Calculations on GaHf4N3 (space group P63/mmc, #194) with HSE06 yield a calculated band gap of 0.00 eV.
With r2SCAN, we obtain for Mg14AlSn (space group P-6m2, #187) a calculated band gap of 0.00 eV.
With HSE06, we obtain for NiSeO4 (space group Cmcm, #63) a calculated band gap of 4.36 eV.
Calculations on MgZrMo3O12 (space group Pna21, #33) with r2SCAN yield a calculated band gap of 3.93 eV.
Calculations on Tl2CdSnTe4 (space group I-42m) with HSE06+D3 yield a calculated band gap of 0.44 eV.
Calculations on Cu2HgSnSe2S2 (space group C2) with HSE06 yield a calculated band gap of 0.53 eV.
Calculations on Sr7Ti6Ir2VO24 (space group P1) with HSE06 yield a calculated band gap of 1.35 eV.
With HSE06, we obtain for AgCd2InS4 (space group Cm, #8) a calculated band gap of 1.26 eV.
Calculations on Ca7CuZn24O32 (space group P1, #1) with B3LYP yield a calculated band gap of 2.97 eV.
Calculations on Bi3AsSe3 (space group P21/m, #11) with HSE06 yield a calculated band gap of 0.85 eV.
Calculations on Ca8InCr7F40 (space group P-1, #2) with r2SCAN+U yield a calculated band gap of 3.33 eV.
Calculations on Ag4SnSe5 (space group P21/c) with HSE06 yield a calculated band gap of 0.00 eV.
Calculations on SrLaAgS3 (space group Pnma, #62) with HSE06 yield a calculated band gap of 3.10 eV.
With HSE06+D3, we obtain for Mg2SbN3 (space group Cmcm) a calculated band gap of 2.82 eV.
With HSE06, we obtain for SrCa3O4 (space group Pm-3m, #221) a calculated band gap of 5.01 eV.
With GW (G₀W₀@r2SCAN), we obtain for Zn4SeS3 (space group R3m, #160) (start: r²SCAN) a calculated band gap of 3.10 eV.
With HSE06, we obtain for Ba2Sc2O5 (space group Ima2) a calculated band gap of 4.31 eV.
With r2SCANh, we obtain for CaAl2As2 (space group R-3m, #166) a calculated band gap of 0.90 eV.
With PBEsol, we obtain for Mg2HgCdS4 (space group I-42m) a calculated band gap of 1.53 eV.
With HSE06+D3, we obtain for Bi3GaS6 (space group R3m, #160) a calculated band gap of 1.04 eV.
With r2SCAN, we obtain for Ba2La3Si7 (space group P-62m, #189) a calculated band gap of 0.00 eV.
With r2SCANh, we obtain for half-Heusler ZrPdSn a calculated band gap of 0.89 eV.
Calculations on Mn2GeO4 (space group Pnma, #62) with HSE06 yield a calculated band gap of 2.84 eV.
With r2SCAN, we obtain for Pr15SbI16O80 (space group C2, #5) (remark: 4f levels left out) a calculated band gap of 1.93 eV.